Simulation summary

Calculations on Cu3Al in I4/mmm with r²SCAN, from the Fermi surface yield a mean plasma frequency of 8.70 eV.
Calculations on ScZr3C4 in Pm-3m with r²SCAN, from the Fermi surface yield a mean plasma frequency of 4.92 eV.
Calculations on RbHgZnF6 in F-43m, cubic with r²SCAN, from the Fermi surface yield a mean plasma frequency of 2.76 eV.
Calculations on Ga4Sn in R-3m, rhombohedral with r²SCAN+rVV10, from the Fermi surface yield a mean plasma frequency of 10.32 eV.
Calculations on MgHf3S6 in C2/m with r²SCAN+rVV10, from the Fermi surface yield a mean plasma frequency of 3.52 eV.
Calculations on Na3SrTa4O12 in Im-3, cubic with r²SCAN, from the Fermi surface yield a mean plasma frequency of 2.92 eV.
With r²SCAN, from the Fermi surface, we obtain for NaCl-type LuSe a mean plasma frequency of 6.89 eV.
Calculations on SnSb4As3 in R3m, rhombohedral with r²SCAN, from the Fermi surface yield a mean plasma frequency of 3.24 eV.
Calculations on mitrofanovite Pt3Te4 with r²SCAN+D4, from the Fermi surface yield a mean plasma frequency of 4.40 eV.
Calculations on Sc2Ti3Sn3 in P63/mcm, hexagonal with r²SCAN, from the Fermi surface yield a mean plasma frequency of 1.31 eV.
With r²SCAN, from the Fermi surface, we obtain for Hf3Pd in Cmcm, orthorhombic a mean plasma frequency of 2.44 eV.
Calculations on CuZn3C2 in P3m1, trigonal with r²SCAN, from the Fermi surface yield a mean plasma frequency of 6.14 eV.
Calculations on C14 Laves phase ZrRu2 with r²SCAN, from the Fermi surface yield a mean plasma frequency of 2.89 eV.
With r²SCAN, from the Fermi surface, we obtain for MoON in P-6m2, hexagonal a mean plasma frequency of 6.52 eV.
With r²SCAN+rVV10, from the Fermi surface, we obtain for Y4N3Br in P3m1, trigonal a mean plasma frequency of 2.68 eV.
Calculations on SbI2 in Fd-3m, cubic with r²SCAN+rVV10, from the Fermi surface yield a mean plasma frequency of 1.89 eV.
With r²SCAN, from the Fermi surface, we obtain for SrHfZr2N4 in R-3m, rhombohedral a mean plasma frequency of 4.68 eV.
With r²SCAN, from the Fermi surface, we obtain for GaAl2C in P3m1, trigonal a mean plasma frequency of 4.96 eV.
With r²SCAN, from the Fermi surface, we obtain for LaRhSn in P-62m, hexagonal a mean plasma frequency of 2.71 eV.
Calculations on YZr3S6 in C2/m with r²SCAN+rVV10, from the Fermi surface yield a mean plasma frequency of 3.99 eV.
Calculations on Rb3KBi4O12 in P4/mmm with r²SCAN, from the Fermi surface yield a mean plasma frequency of 2.49 eV.
With r²SCAN, from the Fermi surface, we obtain for Sr3FeVReO9 in P4mm, tetragonal a mean plasma frequency of 2.07 eV.
With r²SCAN+rVV10, from the Fermi surface, we obtain for Sm6Ni15Sb10 in P63/m, hexagonal a mean plasma frequency of 2.12 eV.
Calculations on LiY2Au6 in I4/mmm, tetragonal with r²SCAN, from the Fermi surface yield a mean plasma frequency of 4.62 eV.
Calculations on Ba5SnBr4 in I4/m, tetragonal with r²SCAN, from the Fermi surface yield a mean plasma frequency of 2.87 eV.
With r²SCAN, from the Fermi surface, we obtain for ScWC2 in P63/mmc, hexagonal a mean plasma frequency of 4.22 eV.
With r²SCAN, from the Fermi surface, we obtain for rock-salt ZrC a mean plasma frequency of 3.30 eV.
With r²SCAN+rVV10, from the Fermi surface, we obtain for SnBi in Fm-3m, cubic a mean plasma frequency of 9.32 eV.
Calculations on Ba2HfTaO6 in Fm-3m with r²SCAN+rVV10, from the Fermi surface yield a mean plasma frequency of 3.62 eV.
With r²SCAN, from the Fermi surface, we obtain for Sn4Sb in P-3m1, trigonal a mean plasma frequency of 0.98 eV.
With r²SCAN+rVV10, from the Fermi surface, we obtain for ScTe in P-6m2, hexagonal a mean plasma frequency of 2.28 eV.
With r²SCAN, from the Fermi surface, we obtain for Zr5BrCl3 in P3m1, trigonal a mean plasma frequency of 1.72 eV.